Simulation summary

an intermediate of the gas-phase ligand exchange Ti(N(CH3)2)2Cl2 + SiH2Cl2 → Ti(N(CH3)2)Cl3 + SiH2ClN(CH3)2, singlet, with both the old and the new bonds by PW6B95-D3(BJ)//ωB97X-D3(BJ) (remark: not checked against measurements) → H_rel (298 K, separated reactants as zero) -6.0 kJ mol⁻¹
entrance-channel complex of the gas-phase protolysis reaction Cu(acac)2 + HN(CH3)2 = Cu(N(CH3)2)(acac) + Hacac, doublet; Hacac: acetylacetone (enol), acac: acetylacetonate by ωB97M-V//ωB97X-D3(BJ) (remark: not checked against measurements) → H_rel (298 K, separated reactants as zero) -54.4 kJ mol⁻¹
an intermediate of the gas-phase ligand exchange Hf(CH3)Cl3 + Al(CH3)3 → Hf(CH3)2Cl2 + Al(CH3)2Cl, singlet, with both the old and the new bonds by r²SCAN-D4//ωB97X-D3(BJ) (remark: not checked against measurements) → H_rel (298 K, separated reactants as zero) -59.1 kJ mol⁻¹
product complex of the gas-phase protolysis NbCp(CO)4 + N2H4 → Nb(NH2NH)(CO)4 + CpH, spin-zero state by r²SCAN-D4//ωB97X-D3(BJ) (remark: not checked against measurements) → H_rel (298 K, separated reactants as zero) 100.0 kJ mol⁻¹
gas-phase Ni(CH3)Cl···Al(CH3)3 adduct formed prior to ligand exchange to Ni(CH3)2 and Al(CH3)2Cl, triplet state by r²SCAN-D4//ωB97X-D3(BJ) (remark: not checked against measurements) → H_rel (298 K, separated reactants as zero) -142.0 kJ mol⁻¹
gas-phase TaH2I3 + AlH3 ligand-exchange product complex before dissociation into TaH3I2 and AlH2I, spin-zero state by r²SCAN-D4//ωB97X-D3(BJ) (remark: not checked against measurements) → H_rel (298 K, separated reactants as zero) -165.5 kJ mol⁻¹
the product complex of the gas-phase ligand exchange InF3 + SiH2I2 → InF2I + SiH2FI, singlet by ωB97M-V//ωB97X-D3(BJ) (remark: not checked against measurements) → H_rel (298 K, separated reactants as zero) -200.0 kJ mol⁻¹
pre-reactive complex of the gas-phase protonolysis reaction CrO2Cl2 + HN(CH3)2 -> CrO2(N(CH3)2)Cl + HCl, spin-zero state by PW6B95-D3(BJ)//ωB97X-D3(BJ) (remark: not checked against measurements) → H_rel (298 K, separated reactants as zero) -55.9 kJ mol⁻¹